First-principles data

[ωB97M-V//ωB97X-D3(BJ)] gaseous Ti(SH), name: (sulfanyl)titanium (remark: not checked against measurements): IP_ad = 6.60 eV, vertical electron affinity = 1.04 eV, adiabatic electron affinity = 1.09 eV, E(neutral) − E(anion) at the anion's equilibrium geometry = 1.13 eV
[optB88-vdW//r2SCAN+rVV10] TiN(111), with a full layer of O in the places of the next N, and H on one O in three, reaction O-H* + MoO2Cl2 → O-MoOCl2(OH)*, 0.93 nm² cell (remark: r2SCAN+rVV10 missed its lab check on barriers; crowded by its periodic images; the adsorbed molecule is an ion): activation energy E_a referenced to the adsorbed state = 0.06 eV
[ωB97M-V//ωB97X-D3(BJ)] gas-phase dissociative electron attachment e⁻ + WCl5(OMe2) → WCl4(OMe2) + Cl⁻ (remark: not checked against measurements): thermochemical threshold at 0 K = -0.98 eV
[HSE06 on r2SCAN geometries] amorphous ternary oxide containing indium and gallium in a mole ratio of 1 to 5, O atom (bonded to 2 In and 1 Ga at 1.82 to 2.14 Å), defect-free, melt-quenched sample 1 (remark: such values missed their lab check; a learned potential made the glass): oxygen-17 quadrupolar coupling C_Q = 3.32 MHz
[LDA on r2SCAN+rVV10 geometries] Pca2_1 Hf0.5Zr0.5O2 (100) slab in vacuum (6 cation layers), polar axis c, Hf and Zr in alternate planes, 1×2 cell, bare, doped with 1 Si for Hf per 51 Å² cell, dopants in the middle layers (remark: not checked against measurements; includes the doped film's leaving its phase; its sign can depend on which middle layer the dopants took): doping-induced change in the vacuum-level step (face with the higher undoped vacuum level minus face with the lower) = -0.04 eV
[ωB97M-V//PBE0-D3(BJ)] gas-phase reaction PCl3 + HF → PFCl2 + HCl (remark: not checked against measurements; the barrier from the reactants' complex may be much higher): ΔH‡ (298 K), one step, relative to separated reactants = 139.1 kJ/mol, G_TS − ΣG(separated reactants) at 298 K and 1 bar, one step = 177 kJ/mol, G_TS − ΣG(separated reactants) at 500 K and 1 bar, one step = 203 kJ/mol, G_TS − ΣG(separated reactants) at 700 K and 1 bar, one step = 230 kJ/mol
[GGA-PBEsol] wurtzite AlN, Mn interstitial, lowest-energy structure on the migration pathway (remark: the supercell may bias an open shell's anisotropy; not checked against measurements): P_min (q = +2, E_F at VBM), lowest principal value of the elastic dipole tensor P_ij (P > 0 for expansion) = 9.1 eV, second-largest principal value of the elastic dipole tensor P_ij at q = +2 with the Fermi level at the valence band edge (positive sign for expansion) = 11.3 eV, P_1 in the +2 charge state for E_F = E_v (elastic dipole principal values ordered P_1 ≥ P_2 ≥ P_3, positive for dilatation of the crystal) = 28.1 eV
[LAK on r2SCAN geometries] low-density a-InGaZnO4 model with ρ = 5.24 g·cm⁻³, O atom (bonded to 1 In, 1 Ga and 1 Zn; to 1 In and 2 Ga without the defect; 2.10 Å from the defect) at an O vacancy holding one H (charge +1; as H on metal; the missing O was bonded to 1 Ga and 2 Zn; nearest metals Ga at 1.6 Å, Zn at 2.0 Å, Zn at 2.1 Å, Zn at 3.4 Å and Ga at 3.6 Å) (remark: such values missed their lab check; a learned potential made the glass): oxygen-17 quadrupolar coupling C_Q = 3.94 MHz
[LAK on r2SCAN geometries] In-Ga-Zn oxide (amorphous, 1:1:4 metal atomic ratio), H atom (neighbours Zn at 1.66 Å (which has 3 O), Zn at 1.83 Å (4 O); nearest O at 2.44 and 2.64 Å) at interstitial H (charge -1; as H on metal; nearest metals Zn at 1.7 Å, Zn at 1.8 Å, Zn at 2.4 Å, Zn at 2.6 Å and Zn at 2.6 Å) (remark: such values missed their lab check, which had only other elements; a learned potential made the glass; usually not the lowest form at this charge; the sign means little, as η is near 1): ²H quadrupole coupling constant C_Q = 0.034 MHz, quadrupolar asymmetry parameter η_Q = 0.91
[HSE] monoclinic HfO2 [P21/c], W interstitial, charge -3, spin 1/2, about C1 symmetry, nucleus: Hf with 7 O at 2.10 to 2.27 Å and 1 W at 2.57 Å, 2.57 Å from the atom with the most spin (remark: hardly checked against measurements for such a metal; this charge is never the stable one; the isotropic part lacks core polarization): principal component of A(¹⁷⁷Hf) with the smallest absolute value = 33.0 MHz, intermediate-magnitude principal value of the ¹⁷⁷Hf hyperfine tensor = 39.2 MHz, principal component of A(¹⁷⁷Hf) with the largest absolute value = 55.5 MHz
[harmonic transition-state theory on rev-vdW-DF2] elementary step PH3* → PH2* + H* on β-Mo2N(001) (Mo/N termination) (remark: this method missed its lab check on barriers; the saddle is mainly another motion than the bond's breaking): log10(k_f/s⁻¹) at 200 °C = 10.8, log10(k_f/s⁻¹) at 300 °C = 11.0, log10(k_f/s⁻¹) at 400 °C = 11.1, 300 °C reverse rate constant per site at unit coverages, log10(k/s⁻¹) = 2.9, log10 of the reactive sticking coefficient at 300 °C = 0.0
[rev-vdW-DF2] SiH3I adsorbed on Si-terminated MnP-type RhSi(011) (axes b < a < c) (remark: this method missed its lab check; a pose with a barely broken bond is lower; some starts fell apart, so it may be short-lived): adsorption energy E_ads (negative = bound) = -0.81 eV, ΔE_form with SiH4, HI and H2 gases as the energy reference = -1.47 eV
[r²SCAN] amorphous In-Zn oxide (In:Zn = 2:1), O atom (bonded to 3 In; 3.10 Å from the defect) at interstitial H (charge -1; as H on metal; nearest metals In at 1.9 Å, In at 2.1 Å, In at 3.6 Å, In at 3.7 Å and In at 3.8 Å) (remark: such values missed their lab check; a learned potential made the glass; usually not the lowest form at this charge): oxygen-17 quadrupolar coupling C_Q = 3.83 MHz, quadrupolar asymmetry parameter η_Q = 0.42
[r2SCAN ΔSCF on HSE06 geometries] SiO2 on (001)-oriented Si0.75Ge0.25 strained to match the silicon lattice, O atom (bonded to 2 Si at 1.61 to 1.63 Å with an angle of 166°; 1.6 Å from the defect's centre; 0.4 Å into the amorphous SiO2 from the interface) at a Si dangling bond (backed by two Si and one O) (charge 0; spin moment 1 μB; 0.8 Å into the Si0.75Ge0.25 from the interface) in a stack (remark: atoms' shifts narrowly missed their lab check; one small model of the interface; the alloy is an ordered stand-in; the mean of any spin-split line): O 1s chemical shift relative to the same atom in the absence of the defect = -0.03 eV
[PBEsol + non-self-consistent spin-orbit coupling on rescaled r2SCAN geometries] Ir [Fm-3m], isolated 4 nm thick (111) slab, thickness of 18 atomic planes (remark: a lower magnetic state may have been missed): density of states at the Fermi level = 1.00 states/(eV atom)
[CCSD(T)//ωB97X-D3(BJ)] gaseous CuCl(C2H4), name: chloro(ethylene)copper (remark: not checked against measurements): vertical ionization energy = 9.76 eV, IP_ad = 9.96 eV, vertical electron affinity = 0.07 eV, adiabatic electron affinity = 0.45 eV, E(neutral) − E(anion) at the anion's equilibrium geometry = 1.24 eV